{"formula": "polar orthorhombic hafnium dioxide", "sg": "No. 29", "case": "H–Si defect pair (H_i–Si_Hf)", "xc": "r²SCAN", "binding energy (positive if they attract) (Si_Hf(0) + H_i(+1) → Si_Hf–H_i(+1)) [eV]": 0.76, "binding energy (positive if they attract) (Si_Hf(0) + H_i(-1) → Si_Hf–H_i(-1)) [eV]": 1.56}